- aqueous reaction Si(NH₂)₂NH(SiH₂NH)₃ (ring cluster model of silicon nitride) + HF₂⁻ with Si–N cleavage at Si(NH₂)₂-NH, 3 extra explicit H2O, [etchant] = 1 M, associative pathway: LC-ωPBE-D3(BJ)/SMD//B3LYP-D4 (remark: this method missed its lab check) ΔG of the reactant complex vs. separated reactants (25 °C) 16.1 kJ/mol, G_rel of the 1st TS (forming Si–F bond, 25 °C, zero at separated reactants) 37.5 kJ/mol, ΔG of the first intermediate (adduct) vs. separated reactants at 25 °C -19.5 kJ/mol, G_rel of the 2nd TS (2 H transfers, T = 25 °C, zero at isolated reactants) 40.0 kJ/mol, G(INT2, adduct) − G(separated reactants) at 25 °C 22.7 kJ/mol, free energy at 25 °C of the third activated complex (cleavage of the Si-N bond) with the separated reactants taken as zero 30.5 kJ/mol
- Si(CH₃)(OH)₂–OSiH₃ + HF (aqueous Si–O cleavage, low-k organosilicate cluster model), 2 extra explicit H2O, [etchant] = 1 M, associative pathway: ωB97M-V/SMD//B3LYP-D4 (remark: this method missed its lab check) ΔG of the reactant complex vs. separated reactants (25 °C) 21.1 kJ/mol, G(TS1) − ΣG(isolated reactants) at 25 °C (Si–F bond formation and 2 H transfers) 69.6 kJ/mol, ΔG of the first intermediate (adduct) vs. separated reactants at 25 °C 65.8 kJ/mol, G_rel of the 2nd TS (2 H transfers, T = 25 °C, zero at isolated reactants) 67.5 kJ/mol, G(INT2, adduct) − G(separated reactants) at 25 °C 43.9 kJ/mol, free energy of the product complex with respect to the isolated reactants at 25 °C 10.7 kJ/mol
- the aqueous cleavage of the Si-N bond of Si(OH)2F-NHSiH3 (a cluster model of silicon nitride) by H2PO4⁻, 3 further explicit waters, etchant at 1 mol/L, associative path: ωB97M-V/SMD//B3LYP-D4 (remark: this method missed its lab check) ΔG of the reactant complex vs. separated reactants (25 °C) 1.1 kJ/mol, G_rel of the 1st TS (forming Si–O bond, 25 °C, zero at separated reactants) 15.2 kJ/mol, ΔG of the first intermediate (adduct) vs. separated reactants at 25 °C 6.3 kJ/mol, Gibbs free energy of the second transition state (H transfer) relative to the separated reactants at 25 °C 39.0 kJ/mol, G(INT2, adduct) − G(separated reactants) at 25 °C 0.4 kJ/mol, free energy at 25 °C of the third activated complex (cleavage of the Si-N bond) with the separated reactants taken as zero 6.7 kJ/mol
- Ge-Si bond oxidation in an aqueous medium with HO₂⁻ as the oxidant (SiGe represented by a GeH₂(SiH₃)-SiH₃ cluster), stepwise oxidation mechanism, 4 additional explicit waters, etchant concentration 1 mol/L: ωB97M-V/C-PCM//B3LYP-D4 (remark: this method missed its lab check) ΔG of the reactant complex vs. separated reactants (25 °C) 24.7 kJ/mol, G_rel of the 1st TS (forming Si–O bond, 25 °C, zero at separated reactants) 31.1 kJ/mol, G(INT1) − G(separated reactants) at 25 °C with the bond intact 11.1 kJ/mol, Gibbs free energy of TS2 (Ge–Si bond cleavage) relative to the separated reactants at 25 °C 36.7 kJ/mol, Gibbs free energy of the second intermediate (bond cleaved, nothing in its place) relative to the separated reactants at 25 °C 4.5 kJ/mol, Gibbs energy of the third transition state relative to the separated reactants (Ge-O forms, O-O breaks and H transfer, 25 °C) 33.8 kJ/mol
- H₂O₂/HF-mediated oxidation of the Ge-Ge bond of GeH₂(OH)-GeH₃ (cluster model for Ge) in water, multi-step oxidation pathway, 3 extra explicit waters, 1 mol L⁻¹ pre-associated etchant: ωB97M-V/C-PCM//B3LYP-D4 (remark: this method missed its lab check) ΔG of the reactant complex vs. separated reactants (25 °C) 18.0 kJ/mol, Gibbs free energy change for forming the intermediate adduct from the separated reactants at 25 °C 20.2 kJ/mol, free energy of the product complex with respect to the isolated reactants at 25 °C -357.9 kJ/mol
- aqueous cleavage of the Si-O bond of Si(C(CH3)3)(OH)2-OSiH3 (a cluster model of a low-k film or a silane's monolayer) by water, microsolvated by 3 additional waters, in pure water, associative channel: r2SCAN-D4/SMD//B3LYP-D4 (remark: this method missed its lab check) ΔG of the reactant complex vs. separated reactants (25 °C) 4.9 kJ/mol, Gibbs free energy change for forming the intermediate adduct from the separated reactants at 25 °C 105.1 kJ/mol, free energy of the product complex with respect to the isolated reactants at 25 °C 20.2 kJ/mol
- Si-O bond cleavage in Si(OH)₃-OH by HF₂⁻ in aqueous solution, 6 extra explicit H2O, [etchant] = 1 M, associative pathway: ωB97M-V/C-PCM//B3LYP-D4 (remark: this method missed its lab check) ΔG of the reactant complex vs. separated reactants (25 °C) 16.1 kJ/mol, G_rel of the 1st TS (forming Si–F bond, 25 °C, zero at separated reactants) 54.1 kJ/mol, ΔG of the first intermediate (adduct) vs. separated reactants at 25 °C 43.2 kJ/mol, G(INT2, adduct) − G(separated reactants) at 25 °C 25.0 kJ/mol, free energy at 25 °C of the third activated complex (cleavage of the Si-O bond) with the separated reactants taken as zero 25.5 kJ/mol, free energy of the product complex with respect to the isolated reactants at 25 °C -5.7 kJ/mol
- aqueous-phase scission of the zinc–sulfur bond in Zn(OH)(H₂O)₂-SH (a molecular model for ZnS) by HBr, 3 extra explicit H2O, [preassociated etchant] = 1 M, direct route, no adduct: LC-ωPBE-D3(BJ)/SMD//B3LYP-D4 (remark: this method missed its lab check; includes the metal's uptake of water; the metal may hold too few waters) ΔG of the reactant complex vs. separated reactants (25 °C) -55.6 kJ/mol, ΔG‡ relative to separated reactants (Zn-Br forming, Zn-S breaking, 25 °C) -7.0 kJ/mol, free energy of the product complex with respect to the isolated reactants at 25 °C -13.8 kJ/mol